Computed values

RbLuSe2 in No. 166; r2SCAN+rVV10; energy separation between the two highest valence bands 0.00 eV
TlSbB2O6 in No. 9; DFT-r2SCAN; energy separation between the two highest valence bands 0.09 eV
K2Ca3Br8 in C2/m; r2SCAN+rVV10; energy separation between the two highest valence bands 0.00 eV
C7H6ClNO in P21/c; r2SCAN+rVV10; energy separation between the two highest valence bands 0.00 eV
La2HfN2Te2 in No. 139; DFT-r2SCAN; energy separation between the two highest valence bands 0.00 eV
AgVF6 in No. 166; DFT-r2SCAN; energy separation between the two highest valence bands 0.00 eV
C10H12N2O5 in No. 4; r2SCAN+rVV10; energy separation between the two highest valence bands 0.02 eV
ThCl4 in I41/a; r2SCAN+rVV10; energy separation between the two highest valence bands 0.25 eV
Sr4Pd4O11 in No. 6; DFT-r2SCAN; energy separation between the two highest valence bands 0.03 eV
C14H12N2O3 in No. 9; r2SCAN+rVV10; energy separation between the two highest valence bands 0.00 eV
CsNaCeO3 in No. 11; DFT-r2SCAN; energy separation between the two highest valence bands 0.06 eV
K3VO3Se in No. 161; DFT-r2SCAN; energy separation between the two highest valence bands 0.00 eV
CsCrUO6(OH)·H2O in No. 14; DFT-r2SCAN; energy separation between the two highest valence bands 0.00 eV
InIrSe3 in C2/m; DFT-r2SCAN; energy separation between the two highest valence bands 0.25 eV
CeTh3S8 in No. 139; DFT-r2SCAN; energy separation between the two highest valence bands 0.03 eV
CeSbO4Cl in No. 12; DFT-r2SCAN; energy separation between the two highest valence bands 0.00 eV
tetragonal strontium magnesium tungstate; DFT-r2SCAN; energy separation between the two highest valence bands 0.00 eV
Ba3(BO3)Br3 in No. 2; r2SCAN+rVV10; energy separation between the two highest valence bands 0.09 eV
TmHO in F-43m; DFT-r2SCAN; energy separation between the two highest valence bands 2.47 eV
KAg2F3 in No. 36; DFT-r2SCAN; energy separation between the two highest valence bands 0.27 eV
chromium(VI) oxide (CrO3) in No. 15; r2SCAN+rVV10; energy separation between the two highest valence bands 0.00 eV
KSbIF3 in No. 2; DFT-r2SCAN; energy separation between the two highest valence bands 0.01 eV
Si3CCl8 in No. 2; r2SCAN+rVV10; energy separation between the two highest valence bands 0.00 eV
ordered Sr0.5Ca0.5MgCl4 in No. 10; r2SCAN+rVV10; energy separation between the two highest valence bands 0.00 eV